Calculations on an atomically thin sheet of WMoSeTe₃ with DFT (r2SCAN) (remark: doubtful) yield a CBM depth below vacuum of 4.02 eV.
With DFT-PBEsol, we obtain for the (100) facet of Cd₂Zn₃S₄Se (I4̄m2, #119) (5.9 Å film) a CBM depth below vacuum of 3.91 eV.
Calculations on the (112̄0) facet of InGa₂B₂Sb₅ (R3m, #160) (8.2 Å film) with hybrid DFT (HSE06) yield a CBM depth below vacuum of 4.12 eV.
Calculations on the (101̄0) facet of Cd₆SSe₅ (P31m, #157) (6.4 Å film) with hybrid DFT (HSE06) yield a CBM depth below vacuum of 3.78 eV.
With DFT-PBEsol, we obtain for the (010) facet of HgZn₃Te₄ (Cm, #8) (4.4 Å film) a CBM depth below vacuum of 3.35 eV.
Calculations on the (110) facet of NbMnIrAl (F4̄3m, #216) (8.6 Å film) with HISS (remark: doubtful) yield a CBM depth below vacuum of 4.60 eV.
With N12, we obtain for an atomically thin sheet of AlB₂N₃ (P6₃/mcm, #193) (2 layers) a CBM depth below vacuum of 1.59 eV.
With DFT-PBEsol, we obtain for the (101̄0) facet of MgCd₂Se₃ (P3̄m1, #164) (3.4 Å film) a CBM depth below vacuum of 4.56 eV.
Calculations on the (112̄0) facet of Li₆AsSb (P6̄m2, #187) (11.2 Å film) with DFT-PBEsol yield a CBM depth below vacuum of 3.44 eV.
With DFT-PBEsol, we obtain for the (010) facet of BiGaSe₃ (P2₁/m, #11) (7.8 Å film) (remark: doubtful: the cells may differ in a second way, such as a distortion that only some of them made, so their differences needn't come from the stated change) a CBM depth below vacuum of 3.98 eV.
With hybrid DFT (HSE06), we obtain for the (110) surface of Ca2Ti2SnO8 (C2/m) (5.3 Å film) a CBM depth below vacuum of 3.15 eV.
Calculations on the (010) facet of In₂AlNP₂ (Imm2, #44) (7.9 Å film) with hybrid DFT (HSE06) yield a CBM depth below vacuum of 4.03 eV.
Calculations on the (112̄0) facet of Li₂BaCaP₂ (P3̄m1, #164) (8.8 Å film) with DFT (r2SCAN) yield a CBM depth below vacuum of 1.84 eV.
Calculations on the (112̄0) facet of CsScMnBr₆ (P312, #149) (10.2 Å film) with DFT (r2SCAN) yield a CBM depth below vacuum of 3.56 eV.
Calculations on the (110) surface of SrCaO2 (P4/mmm) (12.4 Å film) with r2SCAN+D3(BJ)-ATM yield a CBM depth below vacuum of 0.76 eV.
Calculations on the (100) facet of ZrNbNO₃ (P2₁, #4) (5.0 Å film) with DFT-PBEsol yield a CBM depth below vacuum of 4.70 eV.
Calculations on the (010) facet of CdSiPAs (Cc, #9) (8.1 Å film) with DFT (r2SCAN) yield a CBM depth below vacuum of 4.34 eV.
Calculations on an atomically thin sheet of Hf₂TiS₅Se with DFT (r2SCAN) yield a CBM depth below vacuum of 5.53 eV.
Calculations on an atomically thin sheet of InGa₂TeSe₂ (Cm, #8) (1 layer) with PBE0@PBE (remark: doubtful) yield a CBM depth below vacuum of 3.33 eV.
With hybrid DFT (HSE06), we obtain for the (100) facet of MgZrTiO₅ (C2/m, #12) (10.0 Å film) a CBM depth below vacuum of 3.85 eV.
With DFT (r2SCAN), we obtain for the (110) facet of ZrNH (F4̄3m, #216) (8.8 Å film) a CBM depth below vacuum of 2.83 eV.
With DFT (LDA), we obtain for the (110) surface of Ba2Sn3O8 (C2/m) (5.7 Å film) a CBM depth below vacuum of 3.13 eV.
With TASK, we obtain for a neutral C antisite on the N site (C_N) in a sheet of CuC₄N₂H₄Cl₂ (26-atom cell) a CBM depth below vacuum of 4.79 eV.
Calculations on an atomically thin sheet of TaMoSe₃Te (Cm, #8) (1 layer) with r2SCAN+rVV10 yield a CBM depth below vacuum of 5.13 eV.